Crystal  Symmetry  Case  Theory  Remark  Result
ScGeIO6  P312, trigonal  with the lattice vectors of ScPbIO6  HSE06+BSE  -  optical reflectivity at a wavelength of 589 nm 16.57 %; refractive index n (λ = 589 nm) 2.373
1T-SiTe2  -  -  r²SCAN+D3(BJ)  -  optical reflectivity at a wavelength of 589 nm 39.58 %; refractive index n (λ = 589 nm) 3.490; optical constant k at λ = 589 nm 1.717; refractive index n (λ = 193 nm) 1.362; optical constant k at λ = 193 nm 2.224
FeTlO3  R-3, rhombohedral  sheared by +0.75% between the [1-100] and [11-20] axes  r2SCAN meta-GGA  -  optical reflectivity at a wavelength of 589 nm 40.28 %; refractive index n (λ = 589 nm) 3.036; optical constant k at λ = 589 nm 2.011; refractive index n (λ = 193 nm) 1.362; optical constant k at λ = 193 nm 1.601
ThCuPO  P4/nmm, tetragonal  -  r2SCAN meta-GGA  -  optical reflectivity at a wavelength of 589 nm 41.68 %; refractive index n (λ = 589 nm) 4.256; optical constant k at λ = 589 nm 1.252; refractive index n (λ = 193 nm) 2.490; optical constant k at λ = 193 nm 1.768
AlB2N2As  P3m1, trigonal  -  DFT (PBEsol)  -  optical reflectivity at a wavelength of 589 nm 22.01 %; refractive index n (λ = 589 nm) 2.764; optical constant k at λ = 589 nm 0.100; refractive index n (λ = 193 nm) 3.237; optical constant k at λ = 193 nm 1.647
HfNbPtS6  P3m1, trigonal  under uniaxial strain of -1% in the [11-20] direction  rev-vdW-DF2  -  optical reflectivity at a wavelength of 589 nm 43.22 %; refractive index n (λ = 589 nm) 3.897; optical constant k at λ = 589 nm 1.863; refractive index n (λ = 193 nm) 2.065; optical constant k at λ = 193 nm 1.693
Ni5Ag4  I4/mmm, tetragonal  -  DFT (PBEsol)  -  optical reflectivity at a wavelength of 589 nm 58.95 %; refractive index n (λ = 589 nm) 2.244; optical constant k at λ = 589 nm 3.368; refractive index n (λ = 193 nm) 1.307; optical constant k at λ = 193 nm 1.492
CsAgCdSe2  I-4m2, tetragonal  with the lattice vectors of CsAgCdTe2  DFT (PBEsol)  -  optical reflectivity at a wavelength of 589 nm 22.18 %; refractive index n (λ = 589 nm) 2.702; optical constant k at λ = 589 nm 0.429; refractive index n (λ = 193 nm) 1.347; optical constant k at λ = 193 nm 2.078; energy at which optical absorption first reaches 10 per micrometre 2.569 eV
Y6OsO12  R-3  -  LAK  -  optical reflectivity at a wavelength of 589 nm 12.86 %; refractive index n (λ = 589 nm) 2.086; optical constant k at λ = 589 nm 0.228; refractive index n (λ = 193 nm) 2.602; optical constant k at λ = 193 nm 0.519
WC-type RuB  -  3 GPa  DFT (PBEsol)  -  optical reflectivity at a wavelength of 589 nm 44.55 %; refractive index n (λ = 589 nm) 3.606; optical constant k at λ = 589 nm 2.190; refractive index n (λ = 193 nm) 2.351; optical constant k at λ = 193 nm 2.049
Ru6Al4SiGe  C2/m  -  DFT (PBEsol)  -  optical reflectivity at a wavelength of 589 nm 31.89 %; refractive index n (λ = 589 nm) 2.754; optical constant k at λ = 589 nm 1.442; refractive index n (λ = 193 nm) 2.851; optical constant k at λ = 193 nm 1.554
Mo2S2SeTe  P21/m, monoclinic  -  DFT (PBEsol)  -  optical reflectivity at a wavelength of 589 nm 37.50 %; refractive index n (λ = 589 nm) 3.670; optical constant k at λ = 589 nm 1.296; refractive index n (λ = 193 nm) 1.526; optical constant k at λ = 193 nm 2.087
MgCd2Zn2O5  C2221  -  r2SCAN meta-GGA  -  optical reflectivity at a wavelength of 589 nm 12.83 %; refractive index n (λ = 589 nm) 2.034; optical constant k at λ = 589 nm 0.358; refractive index n (λ = 193 nm) 1.903; optical constant k at λ = 193 nm 0.492; energy at which optical absorption first reaches 10 per micrometre 2.702 eV
P2S3  Pnma, orthorhombic  -  HSE06+D3(BJ)  doubtful  optical reflectivity at a wavelength of 589 nm 38.08 %; refractive index n (λ = 589 nm) 4.178; optical constant k at λ = 589 nm 0.425
Cu4In3Sn3  P3m1, trigonal  -  DFT (PBEsol)  -  optical reflectivity at a wavelength of 589 nm 80.72 %; refractive index n (λ = 589 nm) 2.015; optical constant k at λ = 589 nm 5.721; refractive index n (λ = 193 nm) 0.595; optical constant k at λ = 193 nm 1.961
Nb3WC2N2  P3m1, trigonal  -  r2SCAN meta-GGA  -  optical reflectivity at a wavelength of 589 nm 45.09 %; refractive index n (λ = 589 nm) 4.282; refractive index n (λ = 193 nm) 2.228; optical constant k at λ = 193 nm 2.395
Li8Zn  I4/mmm  -  r2SCAN meta-GGA  -  optical reflectivity at a wavelength of 589 nm 90.89 %; refractive index n (λ = 589 nm) 0.282; optical constant k at λ = 589 nm 3.276; refractive index n (λ = 193 nm) 0.426; optical constant k at λ = 193 nm 0.965
Cu2InBSe4  Ama2, orthorhombic  -  DFT (PBEsol)  doubtful: it relaxed to a cell whose proportions differ from the given one's by over 8%  optical reflectivity at a wavelength of 589 nm 32.00 %; refractive index n (λ = 589 nm) 3.384; optical constant k at λ = 589 nm 0.830; refractive index n (λ = 193 nm) 2.001; optical constant k at λ = 193 nm 2.096